Computed values

- Fe3Rh2 (space group I4/mmm): G0W0@PBEsol excited-electron lifetime at 2 eV from one-shot GW on top of PBEsol 2.3 fs, inelastic mean free path λ for electrons at 2 eV from one-shot GW with a PBEsol starting point 1.2 nm, inelastic mean free path λ for electrons at 5 eV from one-shot GW with a PBEsol starting point 1.3 nm, τ<sub>h</sub> at 2 eV (G₀W₀, PBEsol starting point) 4.2 fs, PBEsol+G₀W₀ inelastic mean free path (IMFP) of 2 eV holes 0.8 nm, λ<sub>maj</sub>/λ<sub>min</sub> for 2 eV electrons (G0W0/PBEsol) 28.6
- MgCdIn2 (space group P4/mmm), start: PBEsol: G0W0@PBEsol excited-electron lifetime at 2 eV from one-shot GW on top of PBEsol 11.3 fs, inelastic mean free path λ for electrons at 2 eV from one-shot GW with a PBEsol starting point 16.5 nm, τ<sub>h</sub> at 2 eV (G₀W₀, PBEsol starting point) 8.7 fs, PBEsol+G₀W₀ inelastic mean free path (IMFP) of 2 eV holes 11.6 nm, inelastic mean free path λ for electrons at 5 eV from one-shot GW with a PBEsol starting point 3.5 nm
- trigonal Ta<sub>2</sub>VMn<sub>3</sub> (space group P-3m1), start: PBEsol: G0W0@PBEsol excited-electron lifetime at 2 eV from one-shot GW on top of PBEsol 6.5 fs, inelastic mean free path λ for electrons at 2 eV from one-shot GW with a PBEsol starting point 1.8 nm, τ<sub>h</sub> at 2 eV (G₀W₀, PBEsol starting point) 6.1 fs, PBEsol+G₀W₀ inelastic mean free path (IMFP) of 2 eV holes 1.5 nm, inelastic mean free path λ for electrons at 5 eV from one-shot GW with a PBEsol starting point 0.7 nm
- tetragonal Mn<sub>3</sub>FeNi<sub>6</sub> (space group P4/mmm), start: PBEsol: G0W0@PBEsol excited-electron lifetime at 2 eV from one-shot GW on top of PBEsol 3.3 fs, inelastic mean free path λ for electrons at 2 eV from one-shot GW with a PBEsol starting point 1.2 nm, τ<sub>h</sub> at 2 eV (G₀W₀, PBEsol starting point) 2.0 fs, PBEsol+G₀W₀ inelastic mean free path (IMFP) of 2 eV holes 0.3 nm, inelastic mean free path λ for electrons at 5 eV from one-shot GW with a PBEsol starting point 1.1 nm, λ<sub>maj</sub>/λ<sub>min</sub> for 2 eV electrons (G0W0/PBEsol) 18.4
- orthorhombic YZn<sub>2</sub>Ga (space group Cmcm), start: PBEsol: G0W0@PBEsol excited-electron lifetime at 2 eV from one-shot GW on top of PBEsol 8.2 fs, inelastic mean free path λ for electrons at 2 eV from one-shot GW with a PBEsol starting point 4.3 nm, τ<sub>h</sub> at 2 eV (G₀W₀, PBEsol starting point) 3.6 fs, PBEsol+G₀W₀ inelastic mean free path (IMFP) of 2 eV holes 2.1 nm, inelastic mean free path λ for electrons at 5 eV from one-shot GW with a PBEsol starting point 0.9 nm
- hexagonal HgNbS<sub>2</sub> (space group P6<sub>3</sub>/mmc), start: PBEsol: G0W0@PBEsol excited-electron lifetime at 2 eV from one-shot GW on top of PBEsol 11.2 fs, inelastic mean free path λ for electrons at 2 eV from one-shot GW with a PBEsol starting point 5.6 nm, τ<sub>h</sub> at 2 eV (G₀W₀, PBEsol starting point) 3.2 fs, PBEsol+G₀W₀ inelastic mean free path (IMFP) of 2 eV holes 1.1 nm, inelastic mean free path λ for electrons at 5 eV from one-shot GW with a PBEsol starting point 0.9 nm
- MoB-type WB, start: PBEsol: G0W0@PBEsol excited-electron lifetime at 2 eV from one-shot GW on top of PBEsol 8.1 fs, inelastic mean free path λ for electrons at 2 eV from one-shot GW with a PBEsol starting point 3.4 nm, τ<sub>h</sub> at 2 eV (G₀W₀, PBEsol starting point) 11.9 fs, PBEsol+G₀W₀ inelastic mean free path (IMFP) of 2 eV holes 6.4 nm, inelastic mean free path λ for electrons at 5 eV from one-shot GW with a PBEsol starting point 1.3 nm
- D03 Fe<sub>3</sub>Ni: G0W0@PBEsol excited-electron lifetime at 2 eV from one-shot GW on top of PBEsol 2.7 fs, inelastic mean free path λ for electrons at 2 eV from one-shot GW with a PBEsol starting point 0.9 nm, inelastic mean free path λ for electrons at 5 eV from one-shot GW with a PBEsol starting point 1.0 nm, τ<sub>h</sub> at 2 eV (G₀W₀, PBEsol starting point) 3.2 fs, PBEsol+G₀W₀ inelastic mean free path (IMFP) of 2 eV holes 0.5 nm, λ<sub>maj</sub>/λ<sub>min</sub> for 2 eV electrons (G0W0/PBEsol) 30.9
- YTiSi (space group P4/nmm), start: PBEsol: G0W0@PBEsol excited-electron lifetime at 2 eV from one-shot GW on top of PBEsol 3.3 fs, inelastic mean free path λ for electrons at 2 eV from one-shot GW with a PBEsol starting point 0.8 nm, τ<sub>h</sub> at 2 eV (G₀W₀, PBEsol starting point) 3.0 fs, PBEsol+G₀W₀ inelastic mean free path (IMFP) of 2 eV holes 0.7 nm, inelastic mean free path λ for electrons at 5 eV from one-shot GW with a PBEsol starting point 0.4 nm
- orthorhombic MoON (space group Pmn2<sub>1</sub>), start: PBEsol: G0W0@PBEsol excited-electron lifetime at 2 eV from one-shot GW on top of PBEsol 2.1 fs, inelastic mean free path λ for electrons at 2 eV from one-shot GW with a PBEsol starting point 0.6 nm, τ<sub>h</sub> at 2 eV (G₀W₀, PBEsol starting point) 7.0 fs, PBEsol+G₀W₀ inelastic mean free path (IMFP) of 2 eV holes 1.9 nm, inelastic mean free path λ for electrons at 5 eV from one-shot GW with a PBEsol starting point 0.4 nm
- monoclinic Sc<sub>3</sub>S<sub>4</sub> (space group C2/m), start: PBEsol: G0W0@PBEsol excited-electron lifetime at 2 eV from one-shot GW on top of PBEsol 2.1 fs, inelastic mean free path λ for electrons at 2 eV from one-shot GW with a PBEsol starting point 0.4 nm, τ<sub>h</sub> at 2 eV (G₀W₀, PBEsol starting point) 20.4 fs, PBEsol+G₀W₀ inelastic mean free path (IMFP) of 2 eV holes 5.5 nm, inelastic mean free path λ for electrons at 5 eV from one-shot GW with a PBEsol starting point 0.8 nm
- B2 ZrCo (space group Pm-3m), start: PBEsol: G0W0@PBEsol excited-electron lifetime at 2 eV from one-shot GW on top of PBEsol 4.5 fs, inelastic mean free path λ for electrons at 2 eV from one-shot GW with a PBEsol starting point 2.3 nm, τ<sub>h</sub> at 2 eV (G₀W₀, PBEsol starting point) 4.1 fs, PBEsol+G₀W₀ inelastic mean free path (IMFP) of 2 eV holes 0.8 nm, inelastic mean free path λ for electrons at 5 eV from one-shot GW with a PBEsol starting point 0.7 nm
- orthorhombic Mn<sub>2</sub>C (space group Pnnm): G0W0@PBEsol excited-electron lifetime at 2 eV from one-shot GW on top of PBEsol 3.2 fs, inelastic mean free path λ for electrons at 2 eV from one-shot GW with a PBEsol starting point 0.7 nm, inelastic mean free path λ for electrons at 5 eV from one-shot GW with a PBEsol starting point 0.4 nm, τ<sub>h</sub> at 2 eV (G₀W₀, PBEsol starting point) 2.3 fs, PBEsol+G₀W₀ inelastic mean free path (IMFP) of 2 eV holes 0.4 nm, λ<sub>maj</sub>/λ<sub>min</sub> for 2 eV electrons (G0W0/PBEsol) 4.9
- orthorhombic Fe<sub>3</sub>Co<sub>3</sub>Ga<sub>2</sub> (space group Pmmm): G0W0@PBEsol excited-electron lifetime at 2 eV from one-shot GW on top of PBEsol 3.1 fs, inelastic mean free path λ for electrons at 2 eV from one-shot GW with a PBEsol starting point 1.7 nm, inelastic mean free path λ for electrons at 5 eV from one-shot GW with a PBEsol starting point 1.2 nm, τ<sub>h</sub> at 2 eV (G₀W₀, PBEsol starting point) 2.6 fs, PBEsol+G₀W₀ inelastic mean free path (IMFP) of 2 eV holes 0.4 nm, λ<sub>maj</sub>/λ<sub>min</sub> for 2 eV electrons (G0W0/PBEsol) 8.6
- orthorhombic Sc<sub>3</sub>Zr<sub>2</sub> (space group Cmcm), start: PBEsol: G0W0@PBEsol excited-electron lifetime at 2 eV from one-shot GW on top of PBEsol 3.2 fs, inelastic mean free path λ for electrons at 2 eV from one-shot GW with a PBEsol starting point 0.7 nm, τ<sub>h</sub> at 2 eV (G₀W₀, PBEsol starting point) 1.6 fs, PBEsol+G₀W₀ inelastic mean free path (IMFP) of 2 eV holes 0.5 nm, inelastic mean free path λ for electrons at 5 eV from one-shot GW with a PBEsol starting point 0.2 nm